Computed values

- La₂VAsO₈ (I4̄m2, No. 119): PBEsol+U cell volume per atom 15 Å³/atom
- TiRhCoSn (F4̄3m, No. 216), gallium atom occupying a tin lattice site (Ga(Sn)), 1 of 8 replaced: PBEsol (remark: not the ground state) substitution energy E_sub -0.5 eV
- GaBAs₂ (P3m1, No. 156), zinc atom occupying a gallium lattice site (Zn(Ga)), 1 of 9 replaced: PBEsol (remark: doubtful) substitution energy E_sub 0.0 eV
- CuAl2-type iron digermanide, nickel atom occupying an iron lattice site (Ni(Fe)), 1 of 8 replaced: PBEsol DOS within ~0.4 eV of EF 0.543 states/eV per atom, spin polarization near the Fermi level -26.00 %, total spin moment ms of the cell 6.238 Bohr magnetons, largest local magnetic moment (spin contribution) 1.271 Bohr magnetons
- pyrite-type palladium diselenide, indium atom occupying a palladium lattice site (In(Pd)), 1 of 8 replaced: PBEsol (remark: doubtful) substitution energy E_sub 0.5 eV
- CaAuZn₃ (C2/c, No. 15): HSE06 DOS within ~0.4 eV of EF 0.381 states/eV per atom
- Ti₂CuNiAl₁₀ (Pm, No. 6): r²SCAN DOS within ~0.4 eV of EF 0.556 states/eV per atom
- NbPt₈ (I4/mmm, No. 139), neutral oxygen interstitial defect (Oᵢ), 27 atoms/cell: r²SCAN greatest distance moved by any host atom 0.292 Å
- Mg₂NbIr (F4̄3m, No. 216), (110) surface plane, film 4.5 angstroms in thickness: HSE06 (remark: doubtful) vacuum work function 3.9 eV
- PtPdSe₄ (C2/m, No. 12), nanosheet, 1L: OFR2 calculated E_gap 0.8 eV
- BaCuZn₂ (R3m, No. 160): PBEsol lowest zone-centre optic mode frequency (negative when imaginary) 51.93 cm⁻¹
- In₃GaS₄ (P2/m, No. 10), arsenic atom occupying a sulfur lattice site (As(S)) (site 1 of 4), 1 of 16 replaced: PET-MAD-S 1.6 (machine-learned potential) substitution energy E_sub 1.7 eV